Calculated properties

crystal, space group, system, theory, surface formation energy [J/m²]
CrB-type nickel monoboride (001) surface, -, film thickness 7.5 Å, PET-OMat-S (machine-learned potential), 2.43
Ag3Sn (100) surface, Pmmn, film thickness 4.7 Å, LDA, 0.90
rammelsbergite (nickel diarsenide), -, "(100) surface, film thickness 7.0 Å", MACE-MPA-0 (machine-learned potential), 1.16
Hf2Ta3C5 (010) surface, Immm, film thickness 6.8 Å, PET-OMat-S (machine-learned potential), 1.41